First-principles data

hydroxylated monoclinic ZrO2(-111), with 4.5 bridging OH per nm², surface Zr atom (bonded to 6 O, and to S of the adsorbate; 1.6 Å below the adsorbate-free surface's top heavy atom) beside intact adsorbed PhSH, coverage 0.75 per nm²
functional: r2SCAN+rVV10
remark: at best metastable, as a reacted form is lower
shortest bond length Zr-O: 2.01 Å
longest bond length Zr-O: 2.32 Å
bond length Zr-S (to the adsorbate): 2.91 Å